1. ZnInGaO4 (indium gallium zinc oxide) [R3m], Nb substituting for In: r2SCAN meta-GGA minimum Nb–O interatomic distance in charge state +2 1.98 Å, Nb displacement from the ideal lattice site, charge state +2 0.10 Å, minimum Nb–O interatomic distance in charge state +1 2.05 Å, Nb displacement from the ideal lattice site, charge state +1 0.05 Å
2. tetragonal zirconium dioxide, Nb substituting for Zr: r2SCAN meta-GGA minimum Nb–O interatomic distance in charge state -1 2.13 Å, Nb displacement from the ideal lattice site, charge state -1 0.00 Å
3. MgO (magnesia) [Fm-3m], Nb substituting for Mg: DD-RSH-CAM minimum Nb–O interatomic distance in charge state 0 2.21 Å, Nb displacement from the ideal lattice site, charge state 0 0.00 Å
4. Pb2ZrTiO6 (PZT 50/50) [R3m], Nb substituting for Zr: DD-RSH-CAM minimum Nb–O interatomic distance in charge state +1 1.85 Å, Nb displacement from the ideal lattice site, charge state +1 0.02 Å, minimum Nb–O interatomic distance in charge state 0 1.84 Å, Nb displacement from the ideal lattice site, charge state 0 0.04 Å, minimum Nb–O interatomic distance in charge state -1 1.87 Å, Nb displacement from the ideal lattice site, charge state -1 0.05 Å
5. anatase TiO2 [I41/amd], Nb on Ti's site: HSE06 hybrid DFT minimum Nb–O interatomic distance in charge state +1 1.94 Å, Nb displacement from the ideal lattice site, charge state +1 0.00 Å
6. α-SnO [P4/nmm], Nb on Sn's site: r²SCAN+rVV10 minimum Nb–O interatomic distance in charge state +2 1.97 Å, Nb displacement from the ideal lattice site, charge state +2 0.28 Å
7. B-tantala, Nb substituting for Ta: HSE06 hybrid DFT (remark: this charge state isn't settled) minimum Nb–O interatomic distance in charge state -2 1.95 Å, Nb displacement from the ideal lattice site, charge state -2 0.09 Å
8. ceria (CeO2) [Fm-3m], Nb on Ce's site: r2SCAN meta-GGA (remark: this charge state isn't settled) minimum Nb–O interatomic distance in charge state +2 1.92 Å, Nb displacement from the ideal lattice site, charge state +2 0.13 Å, minimum Nb–O interatomic distance in charge state 0 1.92 Å, Nb displacement from the ideal lattice site, charge state 0 0.03 Å
9. hexagonal La2O3 [P-3m1], Nb on La's site: r2SCAN meta-GGA minimum Nb–O interatomic distance in charge state -2 1.90 Å, Nb displacement from the ideal lattice site, charge state -2 0.69 Å
10. wurtzite zinc(II) oxide [P6_3mc], Nb substituting for Zn: HSE06 hybrid DFT (remark: this charge state isn't settled) minimum Nb–O interatomic distance in charge state +3 1.85 Å, Nb displacement from the ideal lattice site, charge state +3 0.03 Å, minimum Nb–O interatomic distance in charge state +2 1.90 Å, Nb displacement from the ideal lattice site, charge state +2 0.16 Å
11. cubic yttria [Ia-3], Nb substituting for Y, on the 8a site with 6 O neighbours at a mean 2.28 Å: HSE06 hybrid DFT minimum Nb–O interatomic distance in charge state -1 2.31 Å, Nb displacement from the ideal lattice site, charge state -1 0.07 Å
12. sinoite (disilicon dinitride oxide), Nb substituting for Si: DD-RSH-CAM minimum Nb–O interatomic distance in charge state -2 1.83 Å, Nb displacement from the ideal lattice site, charge state -2 0.66 Å, minimum Nb–O interatomic distance in charge state -3 1.75 Å, Nb displacement from the ideal lattice site, charge state -3 0.84 Å
13. tetragonal PbTiO3 [P4mm], Nb on Ti's site: HSE06 hybrid DFT minimum Nb–O interatomic distance in charge state +1 1.78 Å, Nb displacement from the ideal lattice site, charge state +1 0.09 Å, minimum Nb–O interatomic distance in charge state 0 1.79 Å, Nb displacement from the ideal lattice site, charge state 0 0.09 Å
14. orthorhombic SBT [Cmc2_1], Nb substituting for Bi: r2SCAN meta-GGA minimum Nb–O interatomic distance in charge state +2 1.83 Å, Nb displacement from the ideal lattice site, charge state +2 0.38 Å, minimum Nb–O interatomic distance in charge state +1 1.95 Å, Nb displacement from the ideal lattice site, charge state +1 0.31 Å
15. ferroelectric orthorhombic hafnia, Nb substituting for Hf: r2SCAN meta-GGA minimum Nb–O interatomic distance in charge state -5 2.11 Å, Nb displacement from the ideal lattice site, charge state -5 0.62 Å